Simulation summary

YFe2Ge2 in I4/mmm; DFT (PBEsol); volume: 15 A^3/atom
orthorhombic AlB3N2As2 in Cmm2; DFT (PBEsol); volume: 11 A^3/atom
SiGe3Cl8 in Pm; r²SCAN+D3(BJ); volume: 29 A^3/atom
monoclinic TeBr3 in Cm, at a pressure of 2 GPa; rVV10; volume: 31 A^3/atom
IrAsS in Pca21; PET-OMAD-S (machine-learned potential); volume: 16 A^3/atom
tetragonal ScFeIn in I4mm; PET-OMat-S (machine-learned potential); volume: 18 A^3/atom
trigonal Ta5TiCN5 in P3m1; SevenNet-0 (machine-learned potential); volume: 11 A^3/atom
triclinic Se5S3 in P1, at a pressure of 4 GPa; rVV10; volume: 24 A^3/atom